First-principles data

| crystal | system | theory | remark | C_Q (e²qQ/h) of ¹⁷O [MHz] |
|---|---|---|---|---|
| low-density amorphous InGaZnO$_{4}$ (5.24 g/cm³) | O atom (bonded to 1 In, 1 Ga and 1 Zn at 1.81 to 2.04 Å), defect-free, quenched sample 5 | LAK on r2SCAN geometries | such values missed their lab check; a learned potential made the glass | 4.94 |